1. LiO3Sb [Pnna, orthorhombic], element: Li, temperature: 800, vacancies: 2: PET-MAD, by classical dynamics (remark: perhaps an upper limit) log10 Li self-diffusivity (or upper limit) in MD simulations with a universal machine-learned force field at T = 800 K and 2% Li-site vacancy concentration -6.57 cm²/s